First-principles data

formula  space group  theory  result
Sr₂Rh₃As₄  P4mm  DFT-r2SCAN  energy width ΔE of the hyperbolic window 0.12 eV; average interband dielectric loss factor ε″ over the 800–2500 nm band 30
C₁₅H₁₂MoN₂O₆  P1̄  r2SCAN+rVV10  minimum H–O interatomic distance 0.98 angstrom; minimum H–C interatomic distance 1.08 angstrom; minimum N–C interatomic distance 1.30 angstrom; minimum C–O interatomic distance 1.33 angstrom; C–C nearest-neighbor distance 1.38 angstrom; minimum Mo–O interatomic distance 1.69 angstrom
K₃Dy₃PaS₈  R3̄m  r2SCAN+rVV10  average volume per atom 27 Å3/atom
SrAl12O19  P63/mmc  DFT-r2SCAN  density 4.03 g/cc